Formula, System, Theory, Remark, Conduction band minimum below the vacuum level [eV]
ScSbTe3, "2D sheet, double layer, interlayer rotation 180°, Te at the Sb top site", r2SCAN+rVV10, doubtful, 3.48
InGaSSe, "sheet, two layers, parallel, S over Se", vdW-DF2, doubtful, 4.36
InGaS2, 2D sheet, r2SCAN+D4, doubtful, 4.04
BiSbTe3, "2D sheet, parallel bilayer, Te-on-Sb stacking", PBEsol+D3(BJ), doubtful, 4.34
SnSSe, "sheet, two layers, parallel, S over S", optB86b-vdW, doubtful, 5.25
WSeTe, "2D sheet, parallel bilayer, Se-on-Te stacking", LDA, doubtful, 3.42
MoS2, "sheet, two layers, parallel, S over S", LDA, -, 4.42
InGaSe2, "sheet, two layers, turned 180°, Se over a hollow", PBE+D3(BJ), doubtful, 4.74
WS2, "2D sheet, parallel bilayer, S-on-S stacking", LDA, -, 4.08
InS, "2D sheet, bilayer, 180° twist, S above a hollow site", PBE+D3, -, 4.75
BiSbSe3, "2D sheet, 180°-twisted bilayer with Se directly above non-interfacial Se", HSE06, doubtful, 4.84
PtSe2, 2D sheet, PBE+D3(BJ), -, 4.32
GaSe, "2D sheet, bilayer, 180° twist, Se above a hollow site", HSE06, -, 3.60
SnS2, "2D sheet, parallel bilayer, S-on-Sn stacking", PBE+D3(BJ), -, 5.40
ZrS2, "2D sheet, parallel bilayer, S-on-Zr stacking", LDA, -, 5.69
SbBiSeTe2, "2D sheet, double layer, interlayer rotation 180°, Te at the Se top site", PBEsol+D3, doubtful, 4.44
HfSSe, 2D sheet, PBE+D3(BJ), -, 5.00
Bi2Se3, "sheet, two layers, parallel, Se over a deeper Se", PBE+D4, -, 5.09
VS2, 2D sheet, PBE+D3(BJ), -, 5.90
InSe, "2D sheet, untwisted bilayer, Se facing a hollow of the other layer", PBE+D3(BJ), -, 4.60
SiSSe, "sheet, two layers, parallel, Se over Se", LDA, doubtful, 5.70
Tl2O, "2D sheet, parallel bilayer, Tl-on-O stacking", PBE+D3(BJ), -, 3.87
CdF2, 2D sheet, HSEsol, -, 4.59
InTe, "sheet, two layers, parallel, Te over a hollow", HSE06, doubtful, 3.77
MoTe2, "2D sheet, bilayer, 180° twist, Te on top of Te", r2SCAN, -, 3.84
Sb2Te3, 2D sheet, r2SCAN, -, 4.06
ScBiSe2Te, "2D sheet, double layer, interlayer rotation 180°, Te at the Sc top site", LDA, doubtful, 6.24
CdSc2Se4, "2D sheet, 2L, θ = 0°, Se aligned over a deeper Se atom", PBE, -, 4.14
CdBr2, "sheet, two layers, turned 180°, Br over Br", PBE+D3, -, 4.10
InSbSe2Te, "2D sheet, double layer, interlayer rotation 180°, Te at the Se top site", r2SCAN, doubtful, 5.78
GaS, "2D sheet, parallel bilayer, S-on-S stacking", PBE+D3(BJ), -, 3.86
In2SeS, "2D sheet, untwisted bilayer, Se facing a hollow of the other layer", LDA, doubtful, 5.24